Simulation summary

r²SCAN predicts that RbKS5 (Cm) has a lowest optical phonon at the zone centre (negative if imaginary) of 46.94 cm⁻¹, a mean electronic relative permittivity of 3.358 and a long-wavelength refractive index (mean over directions) of 1.833.